{"compound": "(CH3)2NNH2(ads) on Ir(111) with an initial EtCp coverage of 1.9 per nm²", "system": "supercell area of 1.61 nm²", "method": "RPBE//rev-vdW-DF2", "remark": "the same calculation in rev-vdW-DF2 missed its lab check on clean surfaces; the clean surface's cell may differ in width", "coverage-induced change in adsorption energy from the clean surface (positive if weaker) [eV]": 0.42}